Simulation summary

When Al₂GeSiO₇ (Cm) is calculated with HSE06@PBE, the calculated lowest direct bandgap is 5.312 eV.